{"compound": "free-standing (111) slab of polar orthorhombic (Pca21) Hf0.5Zr0.5O2 with 6 cation layers", "system": "polar axis c, Hf and Zr in alternate planes, with 1 × (OH⁻ added on the positive face and H⁺ added on the negative face), doped with 1 Ge for Hf per 45 Å² cell, dopants in the outermost cation layer at the polarization's positive face", "method": "r²SCAN+rVV10", "remark": "not checked against measurements", "Ge solution energy with rutile GeO2 as reactant and monoclinic HfO2 as product [eV per Ge]": 0.425}